Calculated properties

- (101)-oriented alpha-cristobalite SiO2 with 4.9 Q3 Si-OH surface sites per nm², band of the skeletal bend at CH bonded to two C and Hf (mixed with the bend of CH bonded to two C and Hf; skeletal bend at Hf bonded to five C and three O; the higher in wavenumber of 2 such; 2 modes per cell) at the reacting site before the step O-Hf(C5H5)(OH)2* + H2O → O-Hf(OH)3* + CpH (earlier: HfCp(NMe2)3 binds at O-H and loses NMe2 as HNMe2, then H2O replaces the grafted group's NMe2 with OH, releasing HNMe2 (twice)), 1.6 nm² cell: r²SCAN+rVV10 (remark: not checked against measurements) infrared intensity (per cell, field normal to the surface) 0.4 km/mol